When P63mc 4H-SiC with 2.78% Sb occupancy of the C sublattice (1.3×10²¹ cm⁻³) (charge-neutral periodic doping, hexagonal site bonded to 4 silicon atoms, cell fixed to the undoped r2SCAN lattice, dopant site symmetry 3m, no spin-orbit interaction) is calculated with HSE06 on r²SCAN geometries (remark: not checked against measurements; another form is close in energy, and other methods may prefer it; the valence band edge is ill-defined), the mean energy of the Sb p level in the valence band (above the valence band edge) is -0.14 eV, the bottom of the Sb p level in the valence band (above the valence band edge) is -0.24 eV, the top of the Sb p level in the valence band (above the valence band edge) is -0.11 eV, the filling of the Sb p level in the valence band is 100 % and the share on Sb of the Sb p level in the valence band is 28 %. When P63mc 4H-SiC with 2.08% Sb occupancy of the C sublattice (1.0×10²¹ cm⁻³) (charge-neutral periodic doping, hexagonal site bonded to 4 silicon atoms, cell fixed to the undoped r2SCAN lattice, dopant site symmetry 3m, no spin-orbit interaction) is calculated with TASK on r²SCAN geometries (remark: not checked against measurements; another form is close in energy, and other methods may prefer it), the mean energy of the Sb p level in the valence band (above the valence band edge) is -0.28 eV, the bottom of the Sb p level in the valence band (above the valence band edge) is -0.53 eV, the top of the Sb p level in the valence band (above the valence band edge) is -0.04 eV, the filling of the Sb p level in the valence band is 100 % and the share on Sb of the Sb p level in the valence band is 29 %.